Computed values

DFT-r2SCAN gives rhombohedral Ag₂₄S₈BrF₇ (R3, rhombohedral) a formation enthalpy of -0.50 eV/atom.